Simulation summary

Formula, Space group, Case, Functional, Result
Ge3 Ti1, Cmcm, -, r²SCAN, calculated density 6.29 g/cm³; decomposition energy (negative if stable) 99 meV/atom; cohesive energy E_c 4.31 eV/atom; D(E_F) 0.27 per eV per atom
Ge1 O6 Sn2, Pnma, -, r2SCAN+rVV10, calculated density 6.14 g/cm³; decomposition energy (negative if stable) 192 meV/atom; cohesive energy E_c 4.87 eV/atom
O3 Zr5, C2/m, -, r²SCAN, calculated density 7.04 g/cm³; decomposition energy (negative if stable) 100 meV/atom; cohesive energy E_c 6.74 eV/atom; D(E_F) 0.26 per eV per atom
Ca1 O2 Tl2, P-3m1, NM calculation, r²SCAN, calculated density 8.16 g/cm³; cohesive energy E_c 4.09 eV/atom
Cu3 Mg2 Na1 O12 Ru2, Pn-3, -, r2SCAN+U, calculated density 5.42 g/cm³
O6 Ti2 W1, P2/m, -, r2SCAN+U, calculated density 6.33 g/cm³; decomposition energy (negative if stable) 22 meV/atom
O6 Sn2 V1, P2₁/c, -, r2SCAN+U+rVV10, calculated density 6.31 g/cm³; decomposition energy (negative if stable) 16 meV/atom
Fe1 In1 Mg1 O4, R3m, -, r2SCAN+U, calculated density 5.20 g/cm³; decomposition energy (negative if stable) 31 meV/atom
RuV2O5, Pmn21, -, r2SCAN+U, calculated density 5.70 g/cm³; decomposition energy (negative if stable) 62 meV/atom; D(E_F) 0.17 per eV per atom
O4 P4 Te2, I-4, -, r2SCAN+rVV10, calculated density 3.35 g/cm³; decomposition energy (negative if stable) 325 meV/atom; cohesive energy E_c 3.95 eV/atom
MnInBO5, C2/c, -, r2SCAN+U, calculated density 5.73 g/cm³; decomposition energy (negative if stable) 86 meV/atom
Mn3 Mo1 N4, Amm2, -, r²SCAN, calculated density 6.81 g/cm³; decomposition energy (negative if stable) 50 meV/atom; cohesive energy E_c 4.88 eV/atom; D(E_F) 0.30 per eV per atom